First-principles data

| crystal | system | functional | remark | result |
|---|---|---|---|---|
| one Cl-for-Si substitution 5.6 Å deep in ZrSi2(021) with Si termination | axes c < a < b | rev-vdW-DF2 | - | height h of Cl above the top atoms of the bare surface -5.62 Å; Δr(Cl) relative to the lattice site 0.30 Å; Cl–Zr nearest-neighbour distance 2.60 Å; Cl–Si nearest-neighbour distance 2.81 Å; atoms-in-molecules (AIM) charge of chlorine -0.85 e; Δr_max (host atoms) 0.49 Å |
| Cl in place of one Ni atom 5.2 Å below the ferromagnetic Ni(100) surface | - | rev-vdW-DF2 | - | height h of Cl above the top atoms of the bare surface -5.13 Å; Δr(Cl) relative to the lattice site 0.37 Å; Cl–Ni nearest-neighbour distance 2.28 Å; atoms-in-molecules (AIM) charge of chlorine -0.48 e; change in the slab's magnetic moment -1.0 μB; Δr_max (host atoms) 0.14 Å |
| substitutional Cl at a site 1.9 Å below the Pd(100) surface | - | rev-vdW-DF2 | metastable, as the impurity lies over 1 eV lower away from the site | height h of Cl above the top atoms of the bare surface -2.25 Å; Δr(Cl) relative to the lattice site 0.32 Å; Cl–Pd nearest-neighbour distance 2.58 Å; atoms-in-molecules (AIM) charge of chlorine -0.31 e; Δr_max (host atoms) 0.07 Å |
| Cu(111) with subsurface interstitial Cl | 2.0 Cl/nm², most stable site at a depth of 2.15–4.3 Å | rev-vdW-DF2 | a whole plane shifted sideways, so it may depend on the slab's size; metastable, as a structure with a displaced host atom lies lower | height h of Cl above the top atoms of the bare surface -2.10 Å; Cl–Cu nearest-neighbour distance 2.30 Å; atoms-in-molecules (AIM) charge of chlorine -0.53 e |
| Cl in place of one Si atom 1.5 Å below the Si-terminated CoSi2(111) surface | - | rev-vdW-DF2 | metastable, as the impurity lies over 1 eV lower away from the site | height h of Cl above the top atoms of the bare surface -1.38 Å; Δr(Cl) relative to the lattice site 0.08 Å; Cl–Co nearest-neighbour distance 2.30 Å; Cl–Si nearest-neighbour distance 2.77 Å; atoms-in-molecules (AIM) charge of chlorine -0.51 e; Δr_max (host atoms) 0.20 Å |
| stepped Ru(10-15) with one top-plane Ru atom replaced by Cl | Cl does not stay on-site when relaxed | rev-vdW-DF2 | - | height h of Cl above the top atoms of the bare surface 1.45 Å; Δr(Cl) relative to the lattice site 2.20 Å; Cl–Ru nearest-neighbour distance 2.37 Å; atoms-in-molecules (AIM) charge of chlorine -0.46 e; Δr_max (host atoms) 0.10 Å |
| one Cl-for-Si substitution 3.2 Å deep in Mo3Si(110) with Si termination | - | rev-vdW-DF2 | - | height h of Cl above the top atoms of the bare surface -2.61 Å; Δr(Cl) relative to the lattice site 0.63 Å; Cl–Mo nearest-neighbour distance 2.36 Å; atoms-in-molecules (AIM) charge of chlorine -0.76 e; Δr_max (host atoms) 0.22 Å |
| Cl in place of one Ni atom 3.8 Å below the Ni-terminated δ-Ni2Si(100) surface | axes b < a < c, Cl relaxes off the site | rev-vdW-DF2 | - | height h of Cl above the top atoms of the bare surface -2.24 Å; Δr(Cl) relative to the lattice site 1.54 Å; Cl–Ni nearest-neighbour distance 2.19 Å; Cl–Si nearest-neighbour distance 2.60 Å; atoms-in-molecules (AIM) charge of chlorine -0.61 e; Δr_max (host atoms) 0.96 Å |
| chlorine replacing one tantalum atom 3.7 Å below the nitrogen-terminated (10-11) face of ε-phase TaN | Cl does not stay on-site when relaxed | rev-vdW-DF2 | metastable, as a structure with a displaced host atom lies over 1 eV lower | height h of Cl above the top atoms of the bare surface -4.24 Å; Δr(Cl) relative to the lattice site 1.42 Å; Cl–Ta nearest-neighbour distance 2.29 Å; Cl–N nearest-neighbour distance 2.34 Å; atoms-in-molecules (AIM) charge of chlorine -0.47 e; Δr_max (host atoms) 0.34 Å |
| Cl in place of one Ni atom 4.3 Å below the Al-terminated NiAl(100) surface | - | rev-vdW-DF2 | - | height h of Cl above the top atoms of the bare surface -3.91 Å; Δr(Cl) relative to the lattice site 0.40 Å; Cl–Al nearest-neighbour distance 2.51 Å; Cl–Ni nearest-neighbour distance 2.86 Å; atoms-in-molecules (AIM) charge of chlorine -1.15 e; Δr_max (host atoms) 0.32 Å |
| Cl in place of one Si atom in the top plane of the Mo/Si-terminated tetragonal MoSi2(110) surface | Cl does not stay on-site when relaxed | rev-vdW-DF2 | - | height h of Cl above the top atoms of the bare surface 1.64 Å; Δr(Cl) relative to the lattice site 2.05 Å; Cl–Si nearest-neighbour distance 2.35 Å; Cl–Mo nearest-neighbour distance 2.80 Å; atoms-in-molecules (AIM) charge of chlorine -0.66 e; Δr_max (host atoms) 0.24 Å |
| substitutional Cl at a lattice site 2.3 Å below the stepped Mo(321) surface | - | rev-vdW-DF2 | - | height h of Cl above the top atoms of the bare surface -2.25 Å; Δr(Cl) relative to the lattice site 0.40 Å; Cl–Mo nearest-neighbour distance 2.35 Å; atoms-in-molecules (AIM) charge of chlorine -0.72 e; Δr_max (host atoms) 0.15 Å |
| Cl substituting for one Al atom in the top layer of Al/Rh-terminated RhAl(110) | Cl does not stay on-site when relaxed | rev-vdW-DF2 | - | height h of Cl above the top atoms of the bare surface 1.34 Å; Δr(Cl) relative to the lattice site 1.82 Å; Cl–Al nearest-neighbour distance 2.31 Å; Cl–Rh nearest-neighbour distance 2.66 Å; atoms-in-molecules (AIM) charge of chlorine -0.65 e; Δr_max (host atoms) 0.12 Å |
| Cl in place of one Al atom 2.5 Å below the Al/Sc-terminated Al3Sc(111) surface | - | rev-vdW-DF2 | - | height h of Cl above the top atoms of the bare surface -2.29 Å; Δr(Cl) relative to the lattice site 0.39 Å; Cl–Sc nearest-neighbour distance 2.59 Å; Cl–Al nearest-neighbour distance 2.83 Å; atoms-in-molecules (AIM) charge of chlorine -0.96 e; Δr_max (host atoms) 0.37 Å |
| one chlorine atom incorporated in gamma-phase TiAl at the aluminum lattice site 5.5 Å below the (110) surface terminated by aluminum | Miller indices refer to the four-atom cell | rev-vdW-DF2 | - | height h of Cl above the top atoms of the bare surface -5.49 Å; Δr(Cl) relative to the lattice site 0.74 Å; Cl–Ti nearest-neighbour distance 2.44 Å; Cl–Al nearest-neighbour distance 2.96 Å; atoms-in-molecules (AIM) charge of chlorine -0.99 e; Δr_max (host atoms) 0.13 Å |
| Cl* on Al/Ir-terminated IrAl(110) | Cl at 2.0 at./nm², strongest binding site | rev-vdW-DF2 | - | height h of Cl above the top atoms of the bare surface 1.87 Å; Cl–Ir nearest-neighbour distance 2.50 Å; Cl–Al nearest-neighbour distance 2.58 Å; atoms-in-molecules (AIM) charge of chlorine -0.65 e |